Calculated properties

| Crystal | System | Functional | Remark | Result |
|---|---|---|---|---|
| forward step from cyclo[CCHCH2CHCHCHCHCH]* to cyclo[CCCH2CHCHCHCHCH]* + H* on the Al/Cu-terminated (101) surface of θ-CuAl2 | - | harmonic transition-state theory on optB88-vdW//rev-vdW-DF2 | the same calculation in rev-vdW-DF2 missed its lab check on barriers | log10 of the rate constant of the forward reaction in s⁻¹ at 200 °C 2.6; log10 of the rate constant of the forward reaction in s⁻¹ at 300 °C 4.4; log10 of the rate constant of the forward reaction in s⁻¹ at 400 °C 5.8; log10 of the reverse rate coefficient in s⁻¹ per surface site at 300 °C, for unit coverages of the reacting species 4.0 |
| surface reaction Al(N(CH3)2)3* -> Al(N(CH3)2)2* + N(CH3)2* on RuAl(100) with Al termination, precovered with 5.0 Cl per nm² | periodic surface cell of 1.61 square nanometres | harmonic transition-state theory on RPBE//rev-vdW-DF2 | the layer rearranges into a higher form than its reference, and a lower one may exist; may be too fast, as any rise to the separated fragments isn't counted | log10 of the rate constant of the forward reaction in s⁻¹ at 200 °C -6.0; log10 of the rate constant of the forward reaction in s⁻¹ at 300 °C -2.7; log10 of the rate constant of the forward reaction in s⁻¹ at 400 °C -0.4 |
| CH2CHCHCH2* + O* → CH2CHCHCH* + OH* on Rh(100) | - | harmonic transition-state theory on rev-vdW-DF2 | this method missed its lab check on barriers | log10 of the forward rate constant in site⁻¹ s⁻¹ at 200 °C and unit coverages 2.0; log10 of the forward rate constant in site⁻¹ s⁻¹ at 300 °C and unit coverages 3.7; log10 of the forward rate constant in site⁻¹ s⁻¹ at 400 °C and unit coverages 4.9; log10 of the reverse rate coefficient in s⁻¹ per surface site at 300 °C, for unit coverages of the reacting species 4.0 |
| elementary step Ta(CH3)3Cl2* → Ta(CH3)2Cl2* + CH3* over the Si termination of TaSi2(10-12) in the presence of preadsorbed hydrogen (13.8 atoms/nm²) | periodic surface cell of 1.53 square nanometres | harmonic transition-state theory on optB88-vdW//rev-vdW-DF2 | the same calculation in rev-vdW-DF2 missed its lab check on clean surfaces' barriers; the surface itself rearranges; may be too fast, as any rise to the separated fragments isn't counted | log10 of the rate constant of the forward reaction in s⁻¹ at 200 °C 0.5; log10 of the rate constant of the forward reaction in s⁻¹ at 300 °C 2.4; log10 of the rate constant of the forward reaction in s⁻¹ at 400 °C 3.7; log10 of the reactive sticking coefficient at 300 °C, neglecting site blocking by the layer -9.1 |